Computed values

| formula | space group | system | functional | remark | isotropic ²⁷Al hyperfine coupling a [MHz] | axial ²⁷Al hyperfine coupling b (A∥ = a + 2b) [MHz] |
|---|---|---|---|---|---|---|
| wurtzite AlN | P63mc, hexagonal | (C_N + Y_Al) complex, charge 0, spin 1/2, about C3v symmetry, nucleus: Al with 4 N at 1.88 to 1.89 Å, 4.19 Å from the atom with the most spin, mean of 6 alike | r2SCAN on HSE06 geometries | the isotropic part lacks core polarization | 0.95 | 0.53 |
| alpha-Al2O3 | R-3c, rhombohedral | Tc_Al, charge +3, spin 1/2, about C1 symmetry, nucleus: Al with 6 O at 1.81 to 2.08 Å, 3.61 Å from the atom with the most spin | PBEsol on HSE06 geometries | the isotropic part lacks core polarization | 8.67 | 1.40 |